In2GaN3 (space group P3m1, trigonal) was studied in PBEsol, where its unit-cell parameter a equals 3.410 Å, its lattice constant c equals 8.411 Å, its theoretical density equals 6.691 g/cm³, its average nearest-neighbor distance equals 2.046 Å and its average distance between Ga and its 4 nearest neighbours equals 2.020 Å. ZnMnS2 (space group P3m1, trigonal) was studied in PBE, where its unit-cell parameter a equals 3.913 Å, its lattice constant c equals 12.84 Å, its theoretical density equals 3.598 g/cm³, its average nearest-neighbor distance equals 2.387 Å and its average distance between S and its 4 nearest neighbours equals 2.400 Å. MoRu2Co (space group P-6m2, hexagonal) was studied in PBE, where its unit-cell parameter a equals 2.725 Å, its lattice constant c equals 8.499 Å, its theoretical density equals 10.85 g/cm³, its average nearest-neighbor distance equals 2.607 Å and its average distance between Mo and its 12 nearest neighbours equals 2.722 Å. CeCu2SiGe (space group I4mm, tetragonal) was studied in PBE, where its unit-cell parameter a equals 4.124 Å, its lattice constant c equals 10.02 Å, its theoretical density equals 7.168 g/cm³, its average nearest-neighbor distance equals 2.552 Å and its average distance between Ce and its 16 nearest neighbours equals 3.202 Å. Within rev-vdW-DF2, a 2D form of Cr2Se2Te (untwisted bilayer, Te over deeper-lying Se) is found to have a unit-cell parameter a of 3.665 Å, an average nearest-neighbor distance of 2.581 Å, a geometric thickness (center to center of the outermost atoms) of 15.29 Å and a centre-to-centre interlayer spacing of 9.190 Å. YScO3 (space group P63/mmc) was studied in PBE, where its unit-cell parameter a equals 3.582 Å, its lattice constant c equals 12.39 Å, its theoretical density equals 4.388 g/cm³, its average nearest-neighbor distance equals 2.119 Å and its average distance between Y and its 6 nearest neighbours equals 2.306 Å. In experiments on YScO3 (perovskite, Pnma), the density is 4.931 g/cm³ (from unit-cell volume). Within PBE, fcc iridium is found to have a unit-cell parameter a of 3.873 Å, a theoretical density of 21.97 g/cm³, an average nearest-neighbor distance of 2.739 Å and an average distance between Ir and its 12 nearest neighbours of 2.739 Å. As measured, it has a = 3.84 Å and a density of 22.4 g/cm³ (fcc, 293 K). Within PBE+D3(BJ), a sheet of NbNBr (two layers, parallel, Br over Nb) is found to have a unit-cell parameter a of 3.298 Å, an average nearest-neighbor distance of 2.280 Å, a geometric thickness (center to center of the outermost atoms) of 8.384 Å and a centre-to-centre interlayer spacing of 5.649 Å.